According to transition-state theory on rev-vdW-DF2//r2SCAN+rVV10 (no better than guessing on published processes), the initial uptake of (cyclopentadienyl)tris(dimethylamido)hafnium with no inhibitor on bare Cu(111) versus amorphous SiO2 with 4.1 F per nm² (precursor at 10 Pa) (remark: this method missed its lab check on sticking probabilities; first steps on ideal surfaces, not a film's selectivity; one patch of a glass that a learned potential made; the limits are for a further step that takes 1 s or no time; the slab has a lower form; this approach missed its lab check on selectivity; uptake on Cu(111) may be too high) has a lower limit of log10 of the uptake rate on Cu(111) over that on fluorinated SiO2 (150 °C) of 0.0, a lower limit of log10 of the uptake rate on Cu(111) over that on fluorinated SiO2 (250 °C) of 0.3, a lower limit of log10 of the uptake rate on Cu(111) over that on fluorinated SiO2 (350 °C) of 0.6, a upper limit of log10 of the uptake rate on Cu(111) over that on fluorinated SiO2 (150 °C) of 4.6, a upper limit of log10 of the uptake rate on Cu(111) over that on fluorinated SiO2 (250 °C) of 6.7 and a upper limit of log10 of the uptake rate on Cu(111) over that on fluorinated SiO2 (350 °C) of 8.2.